First-principles data

hexagonal TiZnAl (P6₃/mmc) by LDA -> near-Fermi-level density of states (DOS, window half-width ≈ 0.2 eV) 0.401 states/eV per atom
cubic Ni₂AuAl (F4̄3m), keeping the Ni₂AuSn lattice by MS2 -> near-Fermi-level density of states (DOS, window half-width ≈ 0.2 eV) 0.782 states/eV per atom, average electron speed at the Fermi level 4.107 10⁵ m/s, spin polarization around the Fermi energy -36.55 %, largest local magnetic moment (spin contribution) 0.564 Bohr magnetons